Calculated properties

formula, space group, functional, average volume per atom [A^3/atom]
TaCr2Mo8, C2/m, HSE06, 14.9